polar o-phase (Pca21) ZrO₂ (001) film with 6 layers of metal ions and vacuum on both sides, polar axis c, with 2 × (O added as a peroxide) on each face per 27 Å² cell, faces named by its polarization as cut | r2SCAN+rVV10 (remark: not checked against measurements; the film left that phase as it relaxed, and what it became depends on the search) | excess stress per face along the cell's 5.06 Å edge (positive if tensile) -1.83 N/m | excess stress per face perpendicular to the cell's 5.06 Å edge (positive if tensile) 2.85 N/m | magnitude of the shear excess stress per face along the cell's 5.06 Å edge 2.25 N/m